β-trisilicon tetranitride, $\mathrm{N_{i}}$, charge-state-specific ground-state geometry; r2SCAN meta-GGA (remark: the supercell may bias an open shell's anisotropy; not checked against measurements); formation energy sensitivity to equibiaxial tensile strain in the (001) plane for the defect with charge 0, ∂E$_{form}$/∂ε: -423 meV/%; lowest slope of formation energy vs. tensile strain among defect orientations, uniaxial stress along [100], charge 0: -203 meV/%; rate of change of the formation energy with uniaxial-stress tensile strain along [100], q = 0, highest value over orientations: -22 meV/%
H$_{2}$ interstitial in amorphous In-Zn oxide with a cation ratio of In:Zn = 1:5; HSE06 (relaxed in HSE06) (remark: a learned potential made the glass; not checked against measurements); standard deviation over void-adjacent sites of the lowest single-step barrier for H$_{2}$ dissociation into a metal-bound H and a hydroxyl in charge state 0: 0.22 eV; standard deviation across sites next to voids of the minimum single-jump diffusion barrier of H$_{2}$ (q = 0): 0.15 eV
adsorbate-free GaN(10$\bar{1}$0), etch step *GaCl + Cl2(g) → *GaCl-Cl + Cl (on 1 N) (Cl2 splitting its Cl-Cl bond; once the site has reacted with 1 Cl2), 0.99 nm² surface cell; RPBE//r2SCAN+rVV10 (remark: not checked against measurements; other bonds change too; the product is barely a minimum; the product isn't quite the equation's); product energy with respect to the separated reactants: -1.37 eV
bare Si0.5Ge0.5(100), with buckled dimers (p(2×2)), surface Si atom (bonded to 3 Ge, and to N of the adsorbate; 0.4 Å below the adsorbate-free surface's top heavy atom) beside reacted SiMe2(NMe2)2 (split into C4H12NSi (on Ge and Si) and C2H6N (on Si)), coverage 0.82 per nm²; HSE06 ΔSCF on r2SCAN+rVV10 geometries (remark: its lab check passed, but had no case like this; one random arrangement of the alloy; other products may be lower); E$_{B}$(Si 2p3/2) (adsorbate-free surface E$_{vac}$ = 0, calibrated to one experimental line): 104.70 eV; Si 2p3/2 chemical shift referenced to the substrate's own Si 2p3/2 line: 0.47 eV
AgInSe2 (R-3m), r2SCAN structure; r2SCAN meta-GGA (remark: it has a gap, or nearly one, in some functional, so may be no metal; the lattice has imaginary phonons at 295 K in one or more functionals); product of bulk resistivity and electron mean free path for current along a, with constant mean free path: 130 ×10⁻¹⁶ Ω m²; (ρ₀λ)_c, constant mean free path: 88.6 ×10⁻¹⁶ Ω m²; ρ$_{0λ}$ from the directionally averaged conductivity in the constant-mean-free-path approximation: 113 ×10⁻¹⁶ Ω m²
amorphous indium gallium zinc oxide with an atomic ratio of In:Ga:Zn = 3:1:1, O atom (bonded to 1 In and 2 Ga; 2.86 Å from the defect) at interstitial H (charge -1; as a hydroxyl; nearest metals Ga at 2.4 Å, Zn at 2.7 Å, Ga at 2.8 Å, Zn at 2.8 Å and Zn at 3.0 Å); LAK on r2SCAN geometries (remark: such values missed their lab check; a learned potential made the glass; it may ionize in a larger cell; metals trap two of the electrons, and in HSE06 such forms are almost never as stable as charge +1; includes a lasting rearrangement of the glass); ¹⁷O C_Q: 5.28 MHz
gaseous [AlH3]2; PBE0-D3(BJ); molecular dipole moment: 0.00 D; energy of the highest occupied molecular orbital: -8.61 eV; theoretical HOMO–LUMO gap: 7.47 eV; zero-point energy (ZPE): 113.9 kJ/mol; standard absolute molar entropy, 298 K: 276 J/(mol K); harmonic frequency of the mode with the highest IR intensity: 1468 cm-1
low-density a-InGaZnO$_{4}$ model with ρ = 5.53 g·cm⁻³, O atom (bonded to 2 In and 2 Zn at 1.98 to 2.19 Å), quenched, defect-free, sample ID 1; r2SCAN meta-GGA (remark: such values missed their lab check; a learned potential made the glass); ¹⁷O C_Q: -3.99 MHz; quadrupolar asymmetry parameter η$_{Q}$: 0.29
a 4-layer stack of InSe in AbbA BaaB AbbA BaaB stacking, sites lettered from the bottom, anions in capitals; r2SCAN+rVV10; vertical distance between the adjacent surface atomic planes of layers 1 and 2, counted from the bottom: 3.162 Å; vertical distance between the adjacent surface atomic planes of layers 2 and 3, counted from the bottom: 3.159 Å; vertical distance between the adjacent surface atomic planes of layers 3 and 4, counted from the bottom: 3.162 Å
gas-phase reaction Al(CH3CH(CH2)CH3)2(CH3O) → Al(CH3CH(CH2)CH3)(CH3O)(CH3) + CH3CHCH2; optB88-vdW//PBE0-D3(BJ) (remark: the same calculation in ωB97M-V missed its lab check); enthalpy of reaction at 298 K: 71.0 kJ/mol
gas-phase dissociative electron attachment e⁻ + SH(OMe) → S(OMe) + H⁻; CCSD(T)//ωB97X-D3(BJ) (remark: not checked against measurements); thermochemical threshold E$_{th}$(0 K): 2.54 eV
amorphous indium gallium zinc oxide with an atomic ratio of In:Ga:Zn = 3:1:2, In atom (bonded to 5 O at 2.10 to 2.23 Å), quenched, defect-free, sample ID 2; LAK on r2SCAN geometries (remark: such values missed their lab check, which had only other elements; a learned potential made the glass); C_Q(¹¹⁵In): -169 MHz
gaseous Si(O)H, name: hydridooxosilicon; r2SCAN-D4//ωB97X-D3(BJ) (remark: not checked against measurements); vertical IP: 9.88 eV; adiabatic ionisation energy to the rearranged cation: 6.63 eV; vertical electron affinity EA_v: 1.54 eV; adiabatic electron affinity EA_ad: 1.80 eV; anion vertical detachment energy: 1.90 eV
amorphous ternary oxide containing indium and gallium in a mole ratio of 1 to 1, O atom (bonded to 3 In and 1 Ga; 3.20 Å from the defect) at interstitial H (charge -1; as a hydroxyl; nearest metals Ga at 2.3 Å, In at 2.5 Å, In at 2.7 Å, In at 2.7 Å and In at 2.9 Å); LAK on r2SCAN geometries (remark: such values missed their lab check; a learned potential made the glass; metals trap two of the electrons, and in HSE06 such forms are almost never as stable as charge +1); ¹⁷O C_Q: 3.66 MHz
moly disilicide (MoSi$_{2}$) (I4/mmm, No. 139), $\mathrm{Zn_{i}}$ diffusion; RPBE on r2SCAN geometries (remark: not checked against measurements; may not be converged with the cell's size); solution energy at the highest saddle point, relative to bulk Zn: 6.93 eV
Co_6 on fully CH$_{3}$-terminated Si(111) (one CH$_{3}$ on each top Si atom), minimum-energy configuration found, non-reacted with the surface; HSE06+D3(BJ)//r2SCAN+rVV10 (remark: the same calculation in r2SCAN+rVV10 missed its lab check; a larger cell may hold a lower, longer shape; rests on an intact structure that is metastable against reacting with the surface); average binding energy per atom of the supported cluster, free-atom reference (positive = bound): 1.67 eV; dissociation energy into adsorbed 4-atom and 2-atom clusters: -1.91 eV
gas-phase dissociative ionization e⁻ + CuMe → Cu + CH3⁺ + 2 e⁻; B2GP-PLYP-D3(BJ)//ωB97X-D3(BJ) (remark: not checked against measurements); thermochemical threshold E$_{th}$(0 K): 12.16 eV
CH$_{2}$CCH adsorbed on the Ru (10$\bar{1}$1) facet; r2SCAN+rVV10//rev-vdW-DF2 (remark: the same calculation in rev-vdW-DF2 missed its lab check); formation energy ΔE$_{f}$ with respect to gaseous CH$_{4}$ and H$_{2}$: 2.16 eV
pentatungsten trisilicide (W$_{5}$Si$_{3}$) (I4/mcm, No. 140), off-center Cl_W, W 4b site; DFT (PBEsol) (remark: not checked against measurements); relative formation energy of Cl (most stable site = 0) under extreme W-rich conditions, at which a native defect forms at no energy cost: 0.35 eV; relative formation energy of Cl (most stable site = 0) under extreme Si-rich conditions, at which a native defect forms at no energy cost: 0.08 eV; relative formation energy of Cl (most stable site = 0) at chemical potentials midway between the two limits: 0.08 eV
the gas-phase ion-pair formation e⁻ + GeClI3 → GeClI2⁺ + I⁻ + e⁻; CCSD(T)//ωB97X-D3(BJ) (remark: not checked against measurements); thermochemical threshold E$_{th}$(0 K): 7.18 eV
gaseous Ta(iPr)Cl4, name: tetrachloro(isopropyl)tantalum; ωB97X-D3(BJ); q$_{Hirshfeld}$(Ta): 0.62 e; iPr group charge (Hirshfeld): -0.04 e; Hirshfeld q$_{min}$(Cl): -0.17 e; max. Hirshfeld charge on one Cl atom: -0.12 e
SnCl(CO)⁺ formation from gas-phase SnCl$_{2}$(CO) (e⁻ + SnCl$_{2}$(CO) → SnCl(CO)⁺ + Cl + 2e⁻); r2SCAN-D4//ωB97X-D3(BJ) (remark: not checked against measurements); thermochemical threshold E$_{th}$(0 K): 10.87 eV
gaseous Ni(PMe3), name: (trimethylphosphine)nickel; ωB97X-D3(BJ) (remark: a ground state's spin is unsure); q$_{Hirshfeld}$(Ni): -0.17 e; Hirshfeld charge on the trimethylphosphine ligand: 0.17 e
the reaction BHOC(CH3)(CHC(CH3)(O))* → BOC(CH3)(CHC(CH3)(O))* + H* on Rh(111); rev-vdW-DF2 (remark: this method missed its lab check); activation energy from the adsorbed reactant: 0.02 eV